Calculated properties

O2 on Nb(110) at -2% strain, with oxygen at 1/4 ML / the mean of r²SCAN and BEEF-vdW / dissociation barrier of O$_2$: 0.00 eV / dissociative ΔE$_{ads}$ of O$_2$: -9.50 eV / work function before O$_2$ adsorption: 4.66 eV
chemisorbed oxygen on Co/Be(0001) capped with one monolayer of Be (+4.5% strain) / PET-MAD (a learned potential) / E$_{ads}$(O) at 1/4 ML: -5.41 eV / differential O adsorption energy from 1/4 to 1/2 ML: -5.40 eV / oxygen adsorption energy for the coverage step from 1/2 to 1 ML: -4.18 eV / out-of-plane O vibration frequency at 1/4 monolayer: 490 cm^-1
selenium substituted for silicon at site 2 (next to 3 Ti and 3 Si) in atomic layer 1 of wide sample 4 of an amorphous Ti$_{0.50}$Si$_{0.50}$ contact on silicon / PET-MAD (a learned potential, unrelaxed) / segregation energy relative to the bulk: -1.16 eV
a Σ3(111) grain boundary in Cu with H in hole 2 and H in hole 3 / r²SCAN (CP2K, on a learned potential's structure) / specific resistance γ$_R$: 5.926 fΩ m²
oxygen on a monolayer of Tc on Pt(111) at +2.4% strain / PET-MAD (a learned potential) / E$_{ads}$(O) at 1/4 ML: -5.02 eV / differential O adsorption energy from 1/4 to 1/2 ML: -4.57 eV / oxygen adsorption energy for the coverage step from 1/2 to 1 ML: -3.85 eV / out-of-plane O vibration frequency at 1/4 monolayer: 487 cm^-1
oxygen on a monolayer of Rh on Ru(0001), after 30 L of O2 at 200 K / kinetic Monte Carlo on the mean of r²SCAN and BEEF-vdW / oxygen coverage: 0.35 ML
O$_2$ on W(110) in the presence of 1/4 ML of O adatoms / PET-MAD (a learned potential) / dissociation barrier of O$_2$: 0.00 eV / dissociative ΔE$_{ads}$ of O$_2$: -9.36 eV
S-decorated Ru (10-14) grain boundary (interstitial site 2 + loose substitutional site) / PET-MAD (a learned potential) / segregation energy normalised per defect: -0.874 eV / grain boundary formation energy: 0.537 J/m^2 / grain boundary excess volume: 0.975 Å